{"formula": "LaNiIrSn2", "sg": "P4/nmm", "xc": "r2SCAN meta-GGA", "unscreened Drude plasma energy [eV]": 3.72, "lowest principal unscreened plasma frequency [eV]": 2.90, "position of the lowest plasmon resonance [eV]": 14.01, "solar energy absorption of an opaque layer [%]": 47, "VLT (10 nm film) [%]": 27, "hyperbolic spectral bandwidth Δ(ħω) [eV]": 0.00}
{"formula": "Nb8Au", "sg": "I4/mmm", "xc": "r2SCAN meta-GGA", "remark": "metallic, and in good metals electrons carry most of the heat", "ratio of bulk modulus to shear modulus": 3.73, "longitudinal wave speed cL [km/s]": 5.06, "transverse wave speed cT [km/s]": 2.25, "average acoustic velocity [km/s]": 2.54, "Debye temperature θD [K]": 289, "glass limit of κ_lat [W/m-K]": 0.78}
{"formula": "Na2Ba2B10O17(OH)2", "sg": "C2", "xc": "r2SCAN meta-GGA", "me* (DOS) [m_0]": 0.65, "NC (300 K) [per cm³]": 1.3e+19, "energy difference between the first and second conduction bands [eV]": 1.36, "hole effective mass mh* [m_0]": 17, "mdh* [m_0]": 11, "effective density of states for holes at room temperature [per cm³]": 8.8e+20}
{"formula": "La2Mg7", "sg": "R-3m", "xc": "r2SCAN meta-GGA", "lanthanum 5d occupation number per atom": 2.8, "EF-referenced center of mass of the occupied La 5d partial DOS [eV]": -1.13, "lanthanum 4f occupation number per atom": 0.1, "EF-referenced center of mass of the occupied La 4f partial DOS [eV]": -0.69}
{"formula": "KVSbI6", "sg": "P312", "case": "121Sb Mössbauer spectrum", "xc": "r2SCAN+rVV10", "δ(Sb) relative to InSb [mm/s]": -8.50, "nuclear quadrupole coupling constant of antimony [mm/s]": -0.72, "principal EFG component Vzz at the Sb site [×10²¹ V/m²]": 1.64, "EFG asymmetry parameter η at the Sb site": 0.15}
{"formula": "ZrPd4Au4", "sg": "I4/mmm", "xc": "r2SCAN meta-GGA", "B0 [GPa]": 166}
{"formula": "LiGe2N3", "sg": "Cmc21", "xc": "r2SCAN shifted to the HSE06 gap", "refractive index in the long-wavelength limit": 2.12, "optical dielectric constant": 4.50, "real part of the complex refractive index at 589 nm": 2.17, "long-wavelength Δn": 0.028, "birefringence Δn at 589 nm": 0.031, "reciprocal dispersive power": 33}
{"formula": "V10Mo", "sg": "C2/m", "xc": "r2SCAN meta-GGA", "nearest-neighbour V–V distance [Å]": 2.53, "V–Mo nearest-neighbor distance [Å]": 2.60}
{"formula": "K6InF12", "sg": "R-3", "xc": "r2SCAN meta-GGA", "me* in the ab plane [m_0]": 15, "electron effective mass along c [m_0]": 13}
{"formula": "Co3Ni2Rh2", "sg": "C2/m", "xc": "r2SCAN meta-GGA", "magnetic moment [Bohr magnetons per atom]": 1.34}
{"formula": "CaRhGa3", "sg": "I4mm", "xc": "r2SCAN meta-GGA", "optical reflectivity R at 450 nm [%]": 54, "optical reflectivity R at 550 nm [%]": 72, "optical reflectivity R at 633 nm [%]": 73, "optical reflectivity R at 650 nm [%]": 73}
{"formula": "CaIn3Ga", "sg": "C2/m", "xc": "r2SCAN meta-GGA", "gallium 4p occupation number per atom": 2.3, "EF-referenced center of mass of the occupied Ga 4p partial DOS [eV]": -3.18}
{"formula": "Au6ZnGe2", "sg": "C2/m", "xc": "r2SCAN meta-GGA", "B0 [GPa]": 90}
{"formula": "C7H6S5", "sg": "P-1", "xc": "HSE06 hybrid DFT", "computed Eg^dir [eV]": 2.23, "computed energy gap including spin-orbit interaction [eV]": 2.10}
{"formula": "Cs3YbBr6", "sg": "P42/m", "xc": "r2SCAN+rVV10", "volume per atom [Å³/atom]": 37.2}
{"formula": "Y2HfPt2", "sg": "P4/mbm", "xc": "r2SCAN meta-GGA", "plasma energy ħω_p [eV]": 3.19, "Fermi velocity vF (rms) [×10⁵ m/s]": 3.32, "product of electrical resistivity ρ and carrier mean free path λ [×10⁻¹⁶ Ω m²]": 18.0, "lowest free-carrier plasma energy [eV]": 3.02, "largest principal value of ωp [eV]": 3.27, "electrical resistivity times electron mean free path (ρ·λ) for transport along the best axis [×10⁻¹⁶ Ω m²]": 17.9}
{"formula": "TbHICl", "sg": "R3m", "xc": "r2SCAN+rVV10", "me* in the ab plane [m_0]": 1.6, "electron effective mass along c [m_0]": 1.0}
{"formula": "Ag2AsO4", "sg": "Fddd", "xc": "r2SCAN meta-GGA", "⟨V_Bader⟩(Ag) [Å³]": 17.0, "⟨V_Bader⟩(As) [Å³]": 7.9, "⟨V_Bader⟩(O) [Å³]": 13.2}
{"formula": "CsCeSeS", "sg": "P-6m2", "xc": "r2SCAN+rVV10", "me* (DOS) [m_0]": 1.4, "NC (300 K) [per cm³]": 4.1e+19, "separation between the lowest conduction band and the next one of the same spin [eV]": 0.07, "separation between the spin-up and spin-down conduction band minima [eV]": 0.14, "hole effective mass mh* [m_0]": 43, "mdh* [m_0]": 21}
{"formula": "CsCdCmTe3", "sg": "Cmcm", "xc": "HSE06 hybrid DFT", "computed Eg^dir [eV]": 2.35, "computed energy gap including spin-orbit interaction [eV]": 1.89}
{"formula": "RbBeInF4", "sg": "P21/m", "xc": "HSE06 hybrid DFT", "computed energy gap [eV]": 3.30}
{"formula": "CsGaAl2Cl8", "sg": "R-3", "xc": "r2SCAN+rVV10", "⟨V_Bader⟩(Cs) [Å³]": 37.1, "⟨V_Bader⟩(Ga) [Å³]": 24.4, "⟨V_Bader⟩(Al) [Å³]": 4.5, "⟨V_Bader⟩(Cl) [Å³]": 34.4}
{"formula": "Na2PbUO6", "sg": "R3", "xc": "r2SCAN meta-GGA", "splitting of the top two valence bands [eV]": 0.24}
{"formula": "SnP15", "sg": "P-1", "xc": "r2SCAN+rVV10", "DOS at EF [per eV per atom]": 0.12}